At the HISS+SOC level, Ga$_{4}$S$_{4}$TeSe [Imm2] (remark: doubtful: it includes the strain energy of another functional's geometry) shows an enthalpy of mixing ΔH$_{mix}$ from the I41md end members Ga$_{2}$S$_{2}$Te and Ga$_{2}$S$_{2}$Se of 1.682 meV atom⁻¹.